crystal, system, theory, remark, result
"rearranged form of bare monoclinic HfO2(001), then modified (added HCl: 0.9 per nm²)", "recoil ejection of Hf from the surface, kick along the outward normal to the Hf atom, which has 5 Hf-O and 1 Hf-Cl bonds to the surface and lies 1.97 Å below the highest atom, 1.06 nm² cell at 0 K, one trajectory after a recoil of 17.58 eV, the departing fragment being the kicked atoms with any ligands that hung on them, less any that have broken away", r2SCAN molecular dynamics, "may be off, as the trajectory didn't conserve energy well", force pulling the departing fragment back at t = 11.8 fs 5.38 eV/Å; force pulling the departing fragment back at t = 25.3 fs 4.63 eV/Å; force pulling the departing fragment back at t = 38.8 fs 3.23 eV/Å; force pulling the departing fragment back at t = 53.8 fs 2.11 eV/Å; force pulling the departing fragment back at t = 68.8 fs 6.16 eV/Å; force pulling the departing fragment back at t = 88.3 fs 3.83 eV/Å
"I-modified H-Si(111) (originally one H on each top Si, 2.6 I/nm² in place of H)", "recoil ejection of SiI from the surface, kick along the outward normal to the group SiI as a whole, which has 3 Si-Si bonds to the surface and whose Si lies 2.48 Å below the highest atom, 1.15 nm² cell at 0 K, one trajectory after a recoil of 29.13 eV, the departing fragment being the kicked atoms with any ligands that hung on them, less any that have broken away", r2SCAN molecular dynamics, -, force pulling the departing fragment back at t = 8.78 fs 3.27 eV/Å; force pulling the departing fragment back at t = 17.82 fs 4.73 eV/Å; force pulling the departing fragment back at t = 27 fs 3.68 eV/Å; force pulling the departing fragment back at t = 36.32 fs 2.64 eV/Å; force pulling the departing fragment back at t = 45.8 fs 2.06 eV/Å; force pulling the departing fragment back at t = 55.47 fs 2.07 eV/Å